When Mo8Nb12Sc2Pd7Se8S32 (R3m) is calculated with r2SCAN, the calculated energy band gap is 0.00 eV.
We ran HSE06+D3 on tetragonal lead(II) oxide and found that its calculated energy band gap is 1.76 eV. In the lab, it shows a band gap of 1.92 eV (α-PbO litharge, tetragonal).